First-principles data

compound	space group	functional	net magnetization [Bohr magnetons per atom]
3R-ZrCl2	R3m	r2SCAN+rVV10	0.00
Zn16ZrSi7O32	I-4, tetragonal	r2SCANh	0.00
Al31Si16SbTe16	P2, monoclinic	HSEsol	0.00
MoAl5	P6322	r2SCAN	0.00
Mg4Al6O12Se	I-43m, cubic	r2SCAN	0.00
CaTi4(PO4)6	R-3	HSE06	0.00
Pd5S8	F-43m, cubic	r2SCAN	0.00
La2ZnNiO6	R-3, rhombohedral	HSE06	0.00
V64NiAl31C32	P-6m2, hexagonal	r2SCAN	0.00
TiFe15P64	C2, monoclinic	r2SCAN	0.00
YPaRe4	P-3m1	r2SCAN	0.00
Cu8Sn3RuSe4S8	Cm, monoclinic	r2SCAN	0.00